First-principles data

compound	case	functional	remark	energy of the transition state less that on the clean surface, both relative to the gas [eV]
the reaction Ir(MeCp)(cod)* → Ir(cyclo[C(CH2)CHCHCHCH])(cod)* + H* on Ir(211) precovered with 7.7 NH per nm²	1.82 nm² cell, cod: 1,5-cyclooctadiene	r2SCAN+rVV10//rev-vdW-DF2	the same calculation in rev-vdW-DF2 missed its lab check on clean surfaces' barriers; it binds differently on the clean surface	4.75
RuF5* + H* → RuF4* + HF* on Ru(0001) (11.8 H/nm² precoverage)	slab cell with a surface area of 1.02 nm²	r2SCAN+rVV10//rev-vdW-DF2	the same calculation in rev-vdW-DF2 missed its lab check on clean surfaces' barriers; only an estimate, as no saddle converged; the clean surface's value is doubtful	1.76
reaction Mo(PhEt)2* + O* → Mo(cyclo[C(CHCH3)CHCHCHCHCH])(PhEt)* + OH* on Mo(321) precovered with 7.8 O per nm²	1.67 nm² cell, PhEt: ethylbenzene	RPBE//rev-vdW-DF2	the barrier may be far too high, as the path may not begin at the reactant's lowest pose; the clean surface was searched harder than the layer; only an estimate, as no saddle converged; it binds differently on the clean surface; the clean surface's cell may differ in width	4.30
the reaction RhCl(PF3)2* → Rh(PF3)2* + Cl* on Rh(211) precovered with 7.3 CO per nm²	1.78 nm² cell	r2SCAN+rVV10//rev-vdW-DF2	the same calculation in rev-vdW-DF2 missed its lab check on clean surfaces' barriers; the slab's lower magnetic state isn't used; the clean surface's value is doubtful	1.09